HSE06 gives tetragonal (P42/nmc) ZrO2 with Nd on 18.8% of the cation sites and compensating vacancies on 4.69% of the O sites (stress-free, one quasi-random Zr26Nd6O61 cell) (remark: the same calculation in r2SCAN+rVV10 missed its lab check; the tetragonal cell is distorted, and is tetragonal only on average; nearer to cubic than to tetragonal) an ε$_r$^S (static, mean) of 31.7, a minimum principal static dielectric constant (clamped, constant strain) of 27.7, an intermediate principal static dielectric constant at constant strain of 30.8 and a maximum principal value of the clamped static dielectric tensor (constant strain) of 36.6.
PBEsol predicts that Ge$_\text{i}$ diffusion in aluminum nitride (AlN) (path: the lowest for long-range travel within one plane, charge 0) (remark: a rival form or path lies close; not checked against measurements) has a volume of migration, defined as +∂E$_m$/∂p of 0.1 Å^3, a slope of migration energy vs. tensile biaxial strain in the (001) plane of 20 meV/%, a min. dE_m/dε over orientations (uniaxial stress ∥ [100], tensile ε > 0) of -75 meV/% and a highest change in migration barrier per unit tensile strain over all orientations, uniaxial stress along [100] of 171 meV/%.
PBEsol gives strontium-doped HfO$_2$ in the polar Pca2_1 phase, Sr on 3.12% of cation sites with compensating V_O on 1.56% of O sites ((111) film with ε$_{xx}$ = ε$_{yy}$ = +1% in the film plane, one quasirandom Hf$_{31}$SrO$_{63}$ supercell, monodomain, index 1 for the long axis, index 3 for the polarization direction relative to fluorite) (remark: not checked against measurements) an out-of-plane d$_{33}$,f of a substrate-clamped film of -1.73 pm/V.
HSE06 gives an N dangling bond (backed by two Si) with O in place of the N near the interface of nitrided SiO2 on Si(001) (depth in a-SiO$_2$ = 2.0 Å, relative to interface 2) (remark: one site in one model) a total spin magnetic moment (q = 0) of 0.00 μ_B, a distance from the O atom to its nearest bonded neighbor, Si, in the 0 charge state of 1.629 Å and an IAO partial charge on O (charge state 0) of -0.92 e.